[HISS] interstitial H in amorphous In-Ga oxide (In:Ga = 3:1), 32 sampled sites that can trap electrons, Fermi level at the conduction band minimum (remark: a learned potential made the glass): percentage of sites whose stable charge state is +1 = 100 %